orthorhombic HfCoP(013) surface (space group Pnma), no spin / r2SCAN / workfunction 3.96 eV